Calculated properties

| Formula | Symmetry | Case | Functional | Remark | Result |
|---|---|---|---|---|---|
| trigonal TlCdCrCl6 | P312 | - | r2SCAN+rVV10 | - | hole mass (harmonic mean over directions) 5.049 m_e; largest spin moment on one atom 2.821 μB |
| triclinic Ag2HgGeTe3S | P1 | - | r2SCAN | - | hole mass (harmonic mean over directions) 0.186 m_e; energy of mixing from Ag2HgGeTe4 and Ag2HgGeS4 in the I-4 structure 14.29 meV/atom |
| Hf4ZrS5Se5 | Cm | - | r2SCAN+D3(BJ) | - | hole mass (harmonic mean over directions) 0.324 m_e |
| Sr2PbZr3F18 | Immm | - | PBEsol | - | hole mass (harmonic mean over directions) 1.549 m_e; energy of mixing from SrZrF6 and PbZrF6 in the Fm-3m structure 0.165 meV/atom |
| monoclinic ordered In0.25Ga0.75Se0.75S0.25 | Pm | - | r2SCAN+D4 | - | hole mass (harmonic mean over directions) 0.322 m_e |
| triclinic HgTeCl | P-1 | freestanding sheet, 1-layer | r2SCAN+D3(BJ)+SOC | - | hole mass (harmonic mean over directions) 0.276 m_e |
| LiRaFeF6 | P312 | - | EV93 | doubtful | hole mass (harmonic mean over directions) 5.699 m_e |
| monoclinic ordered Cd0.6Zn0.4Te0.6Se0.4 | Cm | - | WC | - | hole mass (harmonic mean over directions) 0.156 m_e; energy of mixing from Cd3Zn2Se5 and Cd3Zn2Te5 in the Cm structure 11.04 meV/atom |